DFT results

Q: What does HSE06+D3 give for PNBrCl in No. 8 (2 + 2 superlattice)?
A: The mean distance from Cl to its nearest neighbour is 1.997 Å and the mean distance from Br to its nearest neighbour is 2.180 Å.